Calculated properties

Rb2Zn3S4 (space group Ibam), S-site P (P(S)) by r2SCAN, against HSE06's band edges => position of the defect's donor level below E_CBM 2.64 eV
Cu2Hg3Cl8 (space group R-3m), interstitial H atom (H(i)) by r2SCAN+rVV10, against HSE06's band edges => position of the defect's donor level below E_CBM 0.36 eV, Hi acceptor level above the VBM 1.49 eV, depth ΔE of the deepest defect level from the closer of Ec and Ev 0.36 eV